DFT results

Calculations on a freestanding (101)-oriented tetragonal ZrO2 (P42/nmc) thin film with a thickness of 8 cation layers (indexed on a 3.6 × 3.6 × 5.2 Å cell, with 4 H2O taken up on each face per 45 Å² cell) with r²SCAN+rVV10 (remark: not checked against measurements) yield a tensile (+) or compressive (−) surface stress along the cell's 7.19 Å axis of -1.22 N/m, a surface stress perpendicular to the 7.19 Å cell edge (tensile positive) of 1.20 N/m and an absolute in-plane shear surface stress parallel to the 7.19 Å cell edge of 0.00 N/m.